First-principles data

With LAK on r²SCAN geometries, we obtain for a Zn atom (bonded to 4 O; to 3 O without the defect; 3.82 Å from the defect) at interstitial H (charge -1; as H on metal; nearest metals Zn at 1.6 Å, Zn at 1.8 Å, Zn at 3.0 Å, Zn at 3.0 Å and Zn at 3.2 Å) in amorphous GaZnO_x (Ga/Zn = 1/5) (remark: such values missed their lab check; a learned potential made the glass; usually not the lowest form at this charge) a ⁶⁷Zn C_Q of 17.0 MHz.

Calculations on a Zn atom (bonded to 4 O at 1.94 to 2.03 Å) (the highest in coupling of 3 such) in amorphous InZnO_x (In/Zn = 1/5) (quenched structure 6, no defects) with r²SCAN with semicore states (remark: such values missed their lab check; a learned potential made the glass) yield a ⁶⁷Zn C_Q of 27.7 MHz.

Calculations on a Zn atom (bonded to 4 O; 3.56 Å from the defect) at an O vacancy (charge +2; the missing O was bonded to 1 In and 3 Zn; nearest metals Zn at 1.9 Å, Zn at 2.3 Å, In at 2.3 Å, Zn at 2.6 Å and Zn at 2.9 Å) in amorphous InZnO_x (In/Zn = 1/2) with LAK on r²SCAN geometries (remark: such values missed their lab check; a learned potential made the glass) yield a ⁶⁷Zn C_Q of 20.0 MHz.

With LAK on r²SCAN geometries, we obtain for a Zn atom (bonded to 3 O; 3.28 Å from the defect) at an O vacancy (charge +2; the missing O was bonded to 1 Ga and 3 Zn; nearest metals Zn at 2.3 Å, Zn at 2.8 Å, Zn at 3.3 Å, Zn at 3.3 Å and Zn at 3.6 Å) in amorphous GaZnO_x (Ga/Zn = 1/2) (remark: such values missed their lab check; a learned potential made the glass; includes a lasting rearrangement of the glass) a ⁶⁷Zn C_Q of 56.4 MHz.

Calculations on a Zn atom (bonded to 4 O; 3.53 Å from the defect) at interstitial H (charge -1; as a hydroxyl; nearest metals Zn at 2.4 Å, Ga at 2.5 Å, Ga at 2.6 Å, Zn at 2.6 Å and Ga at 2.9 Å) in amorphous GaZnO_x (Ga/Zn = 1/1) with LAK on r²SCAN geometries (remark: such values missed their lab check; a learned potential made the glass; metals trap two of the electrons) yield a ⁶⁷Zn C_Q of 24.7 MHz.

Calculations on a Zn atom (bonded to 4 O; 3.33 Å from the defect) at an O vacancy (charge +2; the missing O was bonded to 2 Ga and 1 Zn; nearest metals Ga at 1.6 Å, Ga at 2.0 Å, Zn at 2.4 Å, Ga at 3.3 Å and Zn at 3.3 Å) in amorphous InGaZnO_x (In/Ga/Zn molar ratio 1/3/6) with LAK on r²SCAN geometries (remark: such values missed their lab check; a learned potential made the glass; includes a lasting rearrangement of the glass) yield a ⁶⁷Zn C_Q of 39.4 MHz.

With r²SCAN with semicore states, we obtain for a Zn atom (bonded to 4 O at 1.90 to 1.99 Å) in amorphous InGaZnO_x (In/Ga/Zn molar ratio 2/1/3) (quenched structure 7, no defects) (remark: such values missed their lab check; a learned potential made the glass) a ⁶⁷Zn C_Q of 19.8 MHz.